Simulation summary

r2SCAN run on antiperovskite Er3InN (remark: 4f moments left out) finished: magnetic moment = 0.00 μ_B/atom
r2SCAN run on Mg2Ir5GeB2 [P4/mbm] finished: min. plasma freq. over all directions = 3.12 eV, largest principal plasma frequency = 4.98 eV, unscreened plasma frequency along a = 3.12 eV, b-axis plasma frequency = 3.12 eV, Drude plasma frequency for E ∥ c = 4.98 eV, rms Fermi velocity = 7.79 10⁵ m/s